{"formula": "YBa2O3F(100) slab", "sg": "P4/nmm, #129", "case": "slab thickness = 8.7 Å", "xc": "r²SCAN", "ionization energy [eV]": 3.9}
{"formula": "YRu2GeC", "sg": "Cmcm", "case": "neutral C interstitial, 30-atom cell, from the pure elements", "xc": "r²SCAN", "E_f [eV]": 1.6}
{"formula": "Ba3SiO5", "sg": "I4/mcm", "case": "Lu substituting for Ba (8-fold site), 1 in 12", "xc": "r²SCAN", "unit cell dimension a [angstrom]": 7.232, "lattice parameter c [angstrom]": 11.46, "change in average atomic volume [%]": -0.182}
{"formula": "cadmium sulfide(11-20) slab", "sg": "R3m, #160", "case": "slab thickness = 10.3 Å", "experiment": "CdS (P63mc): ionisation energy = 7.21 eV", "xc": "r2SCAN+D3(BJ)-ATM", "ionization energy [eV]": 6.3}